1. La3Ga4AmO12 (space group Pm, no. 6): DFT-r2SCAN Ga–O nearest-neighbor distance 1.97 Å, Am–O nearest-neighbor distance 2.37 Å, La–O nearest-neighbor distance 2.42 Å
2. BaRu2Ga2C (space group P4/mmm): DFT-r2SCAN zz component of the C electric-field-gradient tensor in its principal axis system 3.62 ×10²¹ V/m², EFG asymmetry (C) 0.00
3. Hf3Te4 (space group C2/m): r2SCAN+rVV10 (remark: metallic, and in good metals electrons carry most of the heat) K/G 1.76, longitudinal acoustic velocity 3.64 km/s, transverse speed of sound 2.07 km/s, Debye velocity 2.30 km/s, Debye temperature (ΘD) 231 K, amorphous limit of the lattice thermal conductivity 0.49 W m-1 K-1
4. ScRu3Sn2 (space group P-3m1, no. 164): DFT-r2SCAN lightness (L*) 74, colour parameter a* 1, CIE b* 3, chroma (C*ab) 3
5. MnRhPtGa (space group Pmmm, no. 47): DFT-r2SCAN magnetization M 0.00 Bohr magnetons per atom
6. Ca3La3Ni4 (space group Amm2, no. 38): DFT-r2SCAN calculated VBM–CBM gap 0.00 eV
7. NiCo16FeS16 (space group P4/mmm): DFT-r2SCAN calculated VBM–CBM gap 0.00 eV
8. ErAgSn (space group P63mc): DFT-r2SCAN bulk modulus 81 GPa